* Li2CdSiSe2STe (Cm), +2.4% biaxial strain in the (001) plane: DFT (PBEsol) (remark: without LO-TO splitting) maximum zone-center phonon frequency (no LO-TO splitting) 477 cm^-1
* K3H2F (Immm, no. 71): HSE06 hybrid DFT calculated energy band gap 4.86 eV
* NiGe2 (nickel digermanide) (I4/mcm, no. 140): MS1 average volume per atom 14.1 Å³ per atom
* BaInAlGe2 (P3m1, no. 156): r2SCAN meta-GGA (remark: without LO-TO splitting) maximum zone-center phonon frequency (no LO-TO splitting) 252 cm^-1
* CsRbHCl (R3m, no. 160), biaxially strained by +0.8% in the (0001) plane: DFT-LDA average volume per atom 31.4 Å³ per atom
* Mg3BeSeTe3 (Pmm2, no. 25): DFT (PBEsol) (remark: doubtful) m_h* (harmonic average over directions) 0.506 mₑ
* Cd2Zn3S2Se3 (R3m, no. 160): DFT-LDA effective mass of electrons 0.09 mₑ
* BeZn5S3Te3 (P3m1, no. 156): DFT (PBEsol) enthalpy of formation -0.55 eV atom⁻¹
* Lu2NbVO8 (I-4, no. 82): PET-OMAD-S (machine-learned potential) average volume per atom 11.6 Å³ per atom
* MoPtAl2 (P4/mmm, no. 123), biaxially strained by -2% in the (001) plane: r2SCAN meta-GGA (remark: without LO-TO splitting) maximum zone-center phonon frequency (no LO-TO splitting) 360 cm^-1
* TiSiO4 (F-43m), -1.5% biaxial strain in the (001) plane: rigid-ion Morse (force field) average volume per atom 19.8 Å³ per atom
* VPSe (Immm): DFT (PBEsol) B_0 137 GPa
* NbRhPb (F-43m): r2SCAN meta-GGA (remark: without LO-TO splitting) maximum zone-center phonon frequency (no LO-TO splitting) 206 cm^-1
* BeO (beryllium monoxide) (P42/mnm, no. 136), +3% uniaxial strain parallel to [100]: r²SCAN+D3(BJ) ε(0) 6.9 [experiment: unstrained BeO (P63mc): static permittivity 6.7 (at 1 GHz)]
* NbIr4 (I4/m): MS2 (remark: doubtful: it includes the strain energy of another functional's geometry) enthalpy of formation -0.35 eV atom⁻¹
* ScSbSe3 (P21/m, no. 11): PET-OMAD-S+D3(BJ) (machine-learned potential) enthalpy of formation -0.94 eV atom⁻¹
* Cs3Ag2I (P4/mmm, no. 123): HSE06 hybrid DFT (remark: without LO-TO splitting) maximum zone-center phonon frequency (no LO-TO splitting) 67 cm^-1
* Ti2Nb4CN5 (P3m1, no. 156): PET-OMat-S (machine-learned potential) enthalpy of formation -1.08 eV atom⁻¹
* HfFeIrTl (F-43m): DFT (PBEsol) B_0 199 GPa
* Ga4NP2As (R3m): GFN1-xTB (tight binding) average volume per atom 20.5 Å³ per atom
* MgNi3S4 (P-43m, no. 215), shear strain of +3% between the [001] and [110] directions: r2SCAN meta-GGA average nearest-neighbour interatomic distance 2.264 angstrom, minimum distance from Mg to its nearest neighbors 2.324 angstrom, longest Mg bond length in the first coordination shell 2.584 angstrom
* ScIn2N3 (Imm2, no. 44): PET-OMAD-S (machine-learned potential) enthalpy of formation -0.58 eV atom⁻¹
* TaRu2 (I4/mmm, no. 139): DFT (PBEsol) average volume per atom 14.8 Å³ per atom
* Y3Ir2Zn (P4/mmm, no. 123), cell parameters taken from Y3Ir2Au: DFT (PBEsol) (remark: doubtful) λ 0.288